First-principles data

At the rev-vdW-DF2 level, an ordered monolayer of the thiol C2H6S (R-SH → RS* + H*, R = ethyl, H* on a surface anion) on pristine (110) surface of rutile TiO2 (2-molecule cell, 5.23 molecules/nm²) (remark: this kind of calculation missed its lab check; sensitive to the slab's thickness; not every molecule is bonded to the surface; protons moved, so the layer isn't quite the equation's product) shows a monolayer thickness (from the uncoated surface's top atom to the molecules', not counting H) of 3.9 Å. According to rev-vdW-DF2, an ordered monolayer of the silanetriol C11H26O4Si (O-H* + R-Si(OH)3 → O-Si(OH)2R* + H2O, R = 11-hydroxyundecyl) on 4H-SiC(0001), with one OH on each top Si atom (2-molecule cell, 3.49 molecules/nm²) (remark: this kind of calculation missed its lab check; on the hexagonally stacked one of this polytype's two terraces; the silanes aren't cross-linked) has a monolayer thickness (from the uncoated surface's top atom to the molecules', not counting H) of 11.9 Å. At the rev-vdW-DF2 level, an ordered monolayer of the carboxylic acid C12H24O3 (R-COOH → RCOO* + H*, R = 11-hydroxyundecyl, H* on a surface anion) on adsorbate-free AlN(10-10) (1-molecule cell, 3.24 molecules/nm²) (remark: this kind of calculation missed its lab check) shows a monolayer thickness (from the uncoated surface's top atom to the molecules', not counting H) of 11.0 Å. According to rev-vdW-DF2, an ordered monolayer of the phosphonic acid C2H7O3P (R-PO(OH)2 → RPO3H* + ½ H2, R = ethyl) on adsorbate-free RuAl(110) (1-molecule cell, 3.99 molecules/nm²) (remark: this kind of calculation missed its lab check; r2SCAN+rVV10's magnetism here may be an artefact) has a monolayer thickness (from the uncoated surface's top atom to the molecules', not counting H) of 4.4 Å.